First-principles data

According to PBEsol ΔSCF on r²SCAN+rVV10 geometries, a surface N atom (bonded to 2 Si, and to Hf of the adsorbate; accepting an H bond from N; 1.5 Å below the adsorbate-free surface's top heavy atom) beside reacted HfBr4 (split into Br3Hf (on N) and Br (on Si)) on amorphous Si3N4 with NH2 and NH surface densities of 4.3 and 4.3 nm⁻², respectively (adsorbed at an areal density of 0.86/nm²) (remark: its lab check passed, but had no case like this; one small patch, and a learned potential made the glass; the surface is metastable, as it has a lower form; other products may be lower) has a core-level N 1s binding energy (from the vacuum level of the adsorbate-free surface, calibrated to one measured line) of 401.00 eV and a core-level N 1s binding-energy shift (relative to the substrate's own line) of -0.17 eV.
At the PBEsol ΔSCF on r²SCAN+rVV10 geometries level, an N atom (in C9H17N2Zr; bonded to 2 C and Zr; N-C 1.44 to 1.46 Å, N-Zr 2.05 Å) of reacted ZrCp(NMe2)3 (split into C9H17N2Zr (on O) and C2H6N (on Si)) on amorphous SiO2 after drying, with 1.4 free OH/nm² and exposed, strained Si centers (adsorbed at an areal density of 0.69/nm²) (remark: its lab check passed, but had no case like this; one small patch, and a learned potential made the glass; the surface is metastable, as it has a lower form; other products may be lower) shows a core-level N 1s binding energy (from the vacuum level of the adsorbate-free surface, calibrated to one measured line) of 403.40 eV.